- tetragonal Ni6AlSi (P4/mmm, No. 123): DFT (r2SCAN) nearest neighbours (Ni–Ni) 2.44 Å, nearest neighbours (Ni–Si) 2.44 Å, nearest neighbours (Ni–Al) 2.47 Å
- spinel magnesium indium oxide: DFT (r2SCAN) nearest neighbours (Mg–O) 2.03 Å, nearest neighbours (In–O) 2.18 Å
- cubic Nb3Mo5 (Im-3m, No. 229): DFT (r2SCAN) nearest neighbours (Mo–Mo) 2.77 Å, nearest neighbours (Nb–Mo) 2.77 Å
- monoclinic Ca2AuZnN (P2_1/m, No. 11): DFT (r2SCAN) nearest neighbours (Zn–N) 1.98 Å, nearest neighbours (Ca–N) 2.39 Å, nearest neighbours (Au–Zn) 2.68 Å
- Ra6Te5S (C2/m): r2SCAN+rVV10 nearest neighbours (Ra–S) 3.41 Å, nearest neighbours (Ra–Te) 3.54 Å
- tetragonal Ag3Zn12Al (P4/mmm, No. 123): DFT (r2SCAN) nearest neighbours (Ag–Zn) 2.74 Å, nearest neighbours (Zn–Al) 2.74 Å, nearest neighbours (Zn–Zn) 2.74 Å
- orthorhombic NiPd14Zn (Amm2, No. 38): DFT (r2SCAN) nearest neighbours (Ni–Pd) 2.62 Å, nearest neighbours (Pd–Zn) 2.65 Å, nearest neighbours (Pd–Pd) 2.71 Å
- orthorhombic SrYAgSe3 (Pnma, No. 62): r2SCAN+rVV10 nearest neighbours (Ag–Se) 2.59 Å, nearest neighbours (Y–Se) 2.90 Å, nearest neighbours (Sr–Se) 3.08 Å